* Ag2PbGeS4 (space group Ama2): DFT (r2SCAN) electron Fröhlich coupling constant 1.81, polaron binding energy E_pol (electron) 35 meV, polaronic electron mass 0.69 m0, hole Fröhlich parameter αh 2.47, stabilisation energy of the hole polaron 48 meV, m_pol (holes) 1.5 m0